Calculated properties

Task: estimate the GGA-PBEsol result for GaSiO3 (P-31m) (+1.5% shear strain between [1-100] and [0001]).
Answer: effective mass of electrons 0.39 m0

Task: estimate the HSE06+D3(BJ) result for Sn6H16O4P2 (P-1).
Answer: effective mass of electrons 0.56 m0

Q: What does r2SCAN+D3(BJ) give for CSe2 (Pbcn) (remark: doubtful)?
A: The effective mass of electrons is 1.11 m0.

Task: estimate the optB86b-vdW result for InScZnO4 (R3m) (-1% biaxial strain in the (0001) plane).
Answer: effective mass of electrons 0.27 m0

Q: What does r²SCAN give for SrCaBeP2 (Cmc21)?
A: The effective mass of electrons is 0.40 m0.

Q: What does r²SCAN give for Ga6AlAsSb6 (Imm2)?
A: The effective mass of electrons is 0.04 m0.

Q: What does GGA-PBEsol give for Hg2BiSbO6 (R-3)?
A: The effective mass of electrons is 0.56 m0.

Task: estimate the GGA-PBEsol result for NaInS2 (I-42d).
Answer: effective mass of electrons 0.27 m0